formula & space group & system & theory & remark & result \\
\hline
amorphous oxide of Ga and Zn in the atomic ratio 1:5 & - & O atom (bonded to 4 Zn; 4.00 Å from the defect) at interstitial H (charge +1; as a hydroxyl; nearest metals Zn at 2.4 Å, Ga at 2.5 Å, Zn at 2.6 Å, Zn at 2.6 Å and Zn at 2.8 Å) & LAK on r2SCAN geometries & such values missed their lab check; a learned potential made the glass; includes a lasting rearrangement of the glass & ¹⁷O quadrupolar coupling constant C_Q -1.69 MHz \\
monoclinic hafnium oxide & #14 & Hf-site vanadium, spin-1/2 center with charge 0 and roughly C1 symmetry & DFT-HSE06 & - & integrated spin density summed over all Hf sites 0.01 electrons; integrated spin density summed over all O sites -0.03 electrons; integrated spin density summed over all V sites 1.02 electrons \\
(Be, Ti) co-doped layered hexagonal AlN with 8.33% Be and 8.33% Ti on the cation sites, layers held flat & - & cell and ions relaxed to zero stress, single Al$_{40}$Be$_4$Ti$_4$N$_{48}$ SQS cell & r2SCAN+rVV10 & not checked against measurements & a-axis length 3.272 Å; unit-cell edge c 4.184 Å \\
surface obtained from clean α-Al$_2$O$_3$(0001) by exchanging 2.9 O/nm² for 2 Cl apiece & - & in-plane supercell area: 1.37 nm2 & rev-vdW-DF2//r2SCAN+rVV10 & a rebuilt layer, which a real surface needn't reach & ΔE$_{vac}$ vs. the unmodified surface (referenced to the potential deep in the slab) 1.94 eV \\
reaction Ni(CH2CHCH2)(Cp)* → Ni(CH2CHCH)(Cp)* + H* on Si-terminated NiSi2(111) precovered with 7.8 Cl per nm² & - & periodic surface cell of 1.15 square nanometres & RPBE//rev-vdW-DF2 & the surface itself rearranges; the layer rearranges into a higher form than its reference, and a lower one may exist; it binds differently on the clean surface & transition-state destabilisation relative to the clean surface, both energies referenced to the gas (positive = less stable) 2.33 eV \\
rock-salt SrO with 2 Be for Sr in 16 formula units & - & one quasi-random cell, stress-free, space group P-1, pseudocubic axes a ≤ b ≤ c, single domain at 0 K and fixed strain & DFT-PBEsol & the same calculation in r2SCAN+rVV10 missed its lab check & mean static relative permittivity 15.7; static dielectric constant ε$_0$ in the a direction 15.5; static dielectric constant along b 15.2; total (ionic + electronic) dielectric constant in the c direction 16.4 \\
hydroxylated α-cristobalite SiO$_2$(101) (single silanols, 4.9 OH/nm²) & - & band of the Si-O stretch of OH bonded to Hf and Si (one mode per cell) at the reacting site after the step O-H* + HfI4 → O-HfI3* + HI, slab model with a cell area of 1.6 nm² & r2SCAN+rVV10 & not checked against measurements; the product may have lower forms; less sure, as it couples to atoms that were held & out-of-plane IR intensity per cell 40 km/mol \\
clean (0001)-oriented β-Si$_3$N$_4$ surface & - & etch step *NH2 + *NH → *N + NH3(g) (NH3 forming from NH2 and a neighbouring NH; once the site has reacted with 3 HBr), lateral cell size: 1.50 nm² & HSE06-D3(BJ)//r2SCAN+rVV10 & not checked against measurements; the initial surface may have a lower form; the surface is metastable, as it has a lower form & activation energy E$_a$ 1.07 eV; reverse activation energy relative to the adsorbed products 1.49 eV; overall reaction barrier, taken as the greatest climb from any state to a later one on the energy profile including desorption 2.19 eV \\
gaseous HfF4(PH3) & - & name: tetrafluoro(phosphine)hafnium & binary-encounter-Bethe (BEB) theory on G0W0 levels//ωB97X-D3(BJ) & not checked against measurements & electron collisional ionisation rate coefficient in a Maxwellian plasma with kT_e = 2 eV 7.4e-17 m³/s; electron collisional ionisation rate coefficient in a Maxwellian plasma with kT_e = 3 eV 9.8e-16 m³/s; electron collisional ionisation rate coefficient in a Maxwellian plasma with kT_e = 5 eV 9.4e-15 m³/s; electron collisional ionisation rate coefficient in a Maxwellian plasma with kT_e = 10 eV 6.4e-14 m³/s \\
amorphous oxide of Ga and Zn in the atomic ratio 1:1 & - & O atom (neighbours Ga at 1.87 Å (which has 4 O), Ga at 1.88 Å (4 O), Ga at 2.07 Å (5 O)), sample 4, generated by quenching, no defect introduced, smeared by 1 eV, energy axis anchored to the peak position measured for ZnO & r2SCAN with half a core hole & not checked against measurements; a learned potential made the glass & cross-section at the top of the only O K-edge NEXAFS peak 1.56 Mb \\
unpassivated Ge(100) p(2×2) surface with buckled dimers & - & reaction WF6 → WF5* + F* (dissociative adsorption), 1.28 nm² simulation cell & r2SCAN+rVV10 & - & zero-point correction to E$_{ads}$ before reaction 0.02 eV; ΔZPE of reaction (separated reactants → product) 0.01 eV \\
molybdenite (molybdenum disulfide) & #194 & (Ti$_{Mo}$–O$_{S}$) defect complex, 2H polytype, at the measured lattice, charge -2, atom: Ti with 1 O at 2.02 Å and 5 S at 2.41 to 2.42 Å, part of the defect & HSE06 ΔSCF on r2SCAN geometries & such values missed their lab check, which had only other elements & Ti 2p binding energy minus that of titanium substituting for molybdenum in charge state -2 0.24 eV \\
surface reaction RhO(hfac)(ads) → RhO(ads) + hfac(ads) on Rh(100) & - & hfac: hexafluoroacetylacetonate & rev-vdW-DF2 & this method puts whole depositions too far uphill & Δ$_r$E for separately adsorbed species 0.24 eV \\
cubic indium oxide & - & (Zn$_{In}$–N$_{O}$) defect complex, charge +1, spin 1/2, on the In site with 6 O at a mean 2.19 Å, about C1 symmetry, nucleus: In with 5 O at 2.09 to 2.19 Å, 3.44 Å from the atom with the most spin & DD-PBE0 on HSE06 geometries & the isotropic part lacks core polarization & isotropic hyperfine coupling constant a$_{iso}$ for ¹¹⁵In -9.24 MHz; axial hyperfine parameter b for indium-115 (with A∥ = a + 2b) 1.57 MHz \\
titanium interstitial (Ti_i) in the vicinity of the Si(001)–SiO$_2$ interface (structural model 2) & - & 1.0 Å into the Si from interface 1, bonded to 3 O + 1 Si at charge +2, bonded to 3 O + 1 Si at charge -1 & DFT-HSE06 & one site in one model & defect effective U parameter centered on charge state 0 -0.19 eV \\
cleavage of H from cyclo[CH$_2$CHCHCH$_2$CHCHCHCH]*, yielding cyclo[CCH$_2$CHCHCHCHCH$_2$CH]* and H*, on the (101) facet of Al/Cu-terminated θ-CuAl$_2$ & - & - & harmonic transition-state theory on optB88-vdW//rev-vdW-DF2 & the same calculation in rev-vdW-DF2 missed its lab check on barriers & log10 of the reactive uptake coefficient per gas-surface collision at T = 300 °C -5.7 \\
gaseous Hf(NMe2)3(OSiH3) & - & name: tris(dimethylamido)(siloxo)hafnium & ωB97M-V//ωB97X-D3(BJ) & not checked against measurements & vertical ionization energy 7.98 eV; adiabatic ionization energy 7.19 eV \\
perovskite BaTiO$_3$/BaZrO$_3$ (111) superlattice & - & 3 and 1 cation planes in turn, stress-free, space group Cm & r2SCAN+rVV10 & not checked against measurements; functionals give different space groups & calculated electronic band gap 2.63 eV \\
MgZnO2 (Pmc21) with Ge on 3.12% of the Zn sites (6.6×10²⁰ cm⁻³) & - & ordered alloy, periodic array of neutral dopants, at the undoped r2SCAN lattice, site symmetry m, no spin-orbit coupling & LAK on r2SCAN geometries & not checked against measurements; another form is close in energy, and other methods may prefer it & calculated mean position of the second-lowest impurity band in the band gap with respect to the valence band top 1.66 eV; calculated bottom of the second impurity band from the bottom of the gap, referenced to the valence band maximum 1.58 eV; calculated maximum energy of the second-lowest defect band in the gap above the VBM 1.68 eV; filling fraction of the second-lowest in-gap impurity band 100 %; on-site Ge contribution to the second-lowest impurity band in the forbidden gap 25 %; localization on the atoms neighbouring Ge of the second-lowest in-gap impurity band 52 % \\
In vacancy near the In-terminated InP(001)/Al$_2$O$_3$ interface & - & site 0.2 Å inside InP from interface 1, where the upper (001) face of InP, terminated by cations, meets Al$_2$O$_3$, with 3 O and 2 P nearest neighbours & TASK & one site in one model; shallow levels aren't counted; the defect moves or rebonds away from this site; includes a wider rearrangement of the stack & q(E$_F$ = E$_{VBM}$), InP 3 e; q (E$_F$ at InP CBM) -3 e \\
SiBr$_3$(ads) → SiBr$_2$(ads) + Br(ads) on HfSi(210) (Si termination, b < c < a setting) & - & - & optB88-vdW//rev-vdW-DF2 & not checked against measurements & Δ$_r$E for separately adsorbed species -0.42 eV \\
atomic Co adsorbed on Al/Co-terminated CoAl(110) precovered with 6.6 Cl per nm² & - & 0.91 nm² cell & rev-vdW-DF2 & - & nearest-neighbour Co_ads–Al_surf distance 2.30 Å; shortest Co_ads–Co_surf distance 2.57 Å \\
the gas-phase dissociation Te(tBu)Cl → Te(tBu) + Cl & - & - & PBE0-D3(BJ)//ωB97X-D3(BJ) & not checked against measurements & BDE at 0 K 2.76 eV \\
reaction Ir(CH2CHCHCH2)(Cp)* → Ir(cyclo[CCHCHCHCH])(CH2CHCHCH2)* + H* on Ir(100) & - & - & harmonic transition-state theory on rev-vdW-DF2 & this method missed its lab check on barriers & log10 of the forward rate coefficient in s⁻¹ at 200 °C 7.0; log10 of the forward rate coefficient in s⁻¹ at 300 °C 8.1; log10 of the forward rate coefficient in s⁻¹ at 400 °C 8.9; log10 of the reactive uptake coefficient per gas-surface collision at T = 300 °C 0.0 \\